Calculated properties

P at the Te position (5-fold site) in Na₂PtTe₂ (Cmc2₁) (1 in every 12 substituted) was studied in DD-PBE0, where its calculated largest E_g near the Fermi energy equals 0.667 eV, its calculated ε(lowest unoccupied) − ε(highest occupied) equals 0.667 eV, its total spin moment per cell equals 1 Bohr magnetons and its largest on-site spin moment equals 0.287 Bohr magnetons. Zr3Ti3CoSe2 (P-62m) was studied in DFT-HSE06, where its elastic stiffness coefficient c33 equals 249.6 GPa, its elastic stiffness coefficient c44 equals 107.5 GPa and its ν_VRH equals 0.250.